Simulation summary

nitrogen-doped diamond (Fd-3m, 1.56% of C sites substituted, 2.8×10²¹ cm⁻³) (periodic dopant array, charge state q = 0, cell fixed to the undoped r2SCAN lattice, local symmetry 3m, no SOC) was studied in TASK on r²SCAN geometries (remark: not checked against measurements), where its supercell magnetic moment per dopant atom equals 1 μB, its local magnetic moment of N equals 0.18 μB and its magnetic moment on the nearest neighbors of N equals 0.43 μB.
the gas-phase dissociative ionization e⁻ + HfCl3(OSiMe3) → HfCl2(OSiMe3)⁺ (rearranged) + Cl + 2 e⁻ was studied in PBE0-D3(BJ)//ωB97X-D3(BJ) (remark: not checked against measurements), where its thermodynamic threshold energy at 0 K equals 11.70 eV.
Within r²SCAN+rVV10, a single Ru adatom on bare AlN(10-10) (remark: functionals disagree on its spin) is found to have a nearest-neighbor N distance at the lowest-energy site of 2.19 Å, a height above the topmost atom of the clean surface at the most stable adsorption site of 1.54 Å, a Bader charge at the most stable site of -0.20 e and a Hirshfeld spin moment (absolute value) of the adsorbed atom at its global-minimum adsorption site of 2.08 μB.
Fluorine substituting for oxygen adjacent to a fluorine interstitial in InGaZnO4 in #10 (Ga and Zn ordered in rows, charge +2, spin 1, on the O site with 2 Ga and 2 Zn at a mean 1.99 Å, about C1 symmetry) was studied in DD-PBE0 on HSE06 geometries (remark: the defect's images may have set the spin's place), where its net spin magnetization summed over all F sites equals 0.02 electrons, its net spin magnetization summed over all Ga sites equals -0.03 electrons, its net spin magnetization summed over all In sites equals -0.01 electrons, its net spin magnetization summed over all O sites equals 2.00 electrons and its net spin magnetization summed over all Zn sites equals 0.01 electrons.
the surface reaction SiClF_ads → SiCl_ads + F_ads on NiSi(111), Ni/Si termination was studied in harmonic transition-state theory on rev-vdW-DF2 (remark: this method missed its lab check on barriers; the surface itself rearranges), where its log10 k_f(200 °C) in s⁻¹ equals 7.6, its log10 k_f(300 °C) in s⁻¹ equals 8.4, its log10 k_f(400 °C) in s⁻¹ equals 9.0 and its log10 of the reverse rate constant in s⁻¹ at 300 °C, per site at unit coverages equals 1.9.
Within harmonic transition-state theory on optB88-vdW//rev-vdW-DF2, O atom transfer from adsorbed MoO2I to the Si-terminated (112) surface of tetragonal MoSi2, leaving MoOI* (remark: the same calculation in rev-vdW-DF2 missed its lab check on barriers; only an estimate, as no saddle converged) is found to have a log10 of the reverse rate constant in s⁻¹ at 300 °C, per site at unit coverages of 6.5.
Aluminum substituting for hafnium adjacent to tin substituting for hafnium in m-HfO2 (net charge -1 e) was studied in r2SCAN (remark: such values missed their lab check, which had only other elements), where its Hf 4f binding energy shift relative to defect-free bulk in the initial-state approximation (single atom 2.8 Å from the defect centre) equals -0.42 eV, its Hf 4f binding energy shift relative to defect-free bulk in the initial-state approximation (single atom 3.0 Å from the defect centre) equals -0.24 eV and its Hf 4f binding energy shift relative to defect-free bulk in the initial-state approximation (single atom 4.6 Å from the defect centre) equals -0.38 eV.
Within r²SCAN+rVV10, a freestanding ZrO2 membrane with (110) faces and 8 cation layers, derived from the polar oIII polymorph (Pca2_1) (polar axis ∥ c, adsorbate-free) (remark: not checked against measurements) is found to have a tensile (+) or compressive (−) surface stress along the cell's 5.08 Å axis of -2.30 N/m, a tension-positive surface stress at right angles to the cell's 5.08 Å side of 0.77 N/m and a shear surface stress along the 5.08 Å cell edge (absolute value) of 0.02 N/m.